(101̄1) Pt₃Ca₄ surface in R3̄m, film 8.3 angstroms in thickness | r²SCAN+SOC | electronic density of states near the Fermi level (within about 0.2 eV) 0.545 states/eV per atom
(101̄0) ZnNi₂Co surface in R3̄m, film 5.8 angstroms in thickness | GGA-PBEsol | electronic density of states near the Fermi level (within about 0.2 eV) 1.136 states/eV per atom | spin polarization P close to the Fermi level -58.71 % | maximum atom-resolved spin moment 1.853 μB
(112̄0) PtBa₂ surface in R3̄m, film 13.5 angstroms in thickness | GGA-PBEsol | electronic density of states near the Fermi level (within about 0.2 eV) 0.622 states/eV per atom
nickel diselenide (NiSe₂) in P3̄m1, nanosheet, 5-layer slab | optB86b-vdW | electronic density of states near the Fermi level (within about 0.2 eV) 0.496 states/eV per atom